When NdS (neodymium monosulfide) [Fm-3m] is calculated with r2SCAN meta-GGA, the nearest neighbours (Nd–S) is 2.88 Å.

We ran r2SCAN meta-GGA on PuK₄F₁₀ [I4/m] and found that its magnetisation is 0.032 T and its spin polarisation at Fermi level is -18 %.

When K3Y2US6 [C2/m] is calculated with r2SCAN+rVV10, the hole mass (along b) is 8.1 m_e and the hole mass (along a) is 8.1 m_e.

We ran r2SCAN meta-GGA on Nb₂TaGe₆ [C222] and found that its formation energy is -0.28 eV per atom.

When ZnAu₃Cu₁₂ [P4/mmm] is calculated with r2SCAN meta-GGA, the plasma frequency is 7.82 eV, the rms Fermi velocity is 10.3 ×10⁵ m/s, the resistivity times mean free path is 8.55 ×10⁻¹⁶ Ω m², the lowest plasma frequency is 7.77 eV, the highest plasma frequency is 7.93 eV and the resistivity times mean free path along best axis is 8.52 ×10⁻¹⁶ Ω m².

When AlGa₅Ti₆ [C2/m] is calculated with r2SCAN meta-GGA, the plasma frequency is 4.47 eV, the rms Fermi velocity is 4.34 ×10⁵ m/s, the resistivity times mean free path is 11.2 ×10⁻¹⁶ Ω m², the lowest plasma frequency is 4.01 eV, the highest plasma frequency is 4.69 eV and the resistivity times mean free path along best axis is 10.2 ×10⁻¹⁶ Ω m².

When IrCo₂La₆ [P-31m] is calculated with r2SCAN+rVV10, the cohesive energy with spin-orbit coupling is 4.74 eV/atom.

When CaPdBi3 [Amm2] is calculated with r2SCAN+rVV10, the volume is 28.2 Å³ per atom.

We ran HSE06 hybrid DFT on AgBSe2 [I-42d] and found that its computed band gap is 2.62 eV.

When Ca2Au5Si [I4mm] is calculated with r2SCAN meta-GGA, the plasma frequency is 3.88 eV, the rms Fermi velocity is 7.08 ×10⁵ m/s, the resistivity times mean free path is 24.0 ×10⁻¹⁶ Ω m², the lowest plasma frequency is 2.78 eV, the highest plasma frequency is 4.32 eV and the resistivity times mean free path along best axis is 19.5 ×10⁻¹⁶ Ω m².

When CdK₄As₂ [R-3m] is calculated with r2SCAN+rVV10, the formation energy is -0.53 eV per atom.

When RhGdI [P-3m1] is calculated with r2SCAN+rVV10, the mean Bader charge (Gd) is 1.69 e, the mean Bader charge (Rh) is -1.02 e and the mean Bader charge (I) is -0.67 e.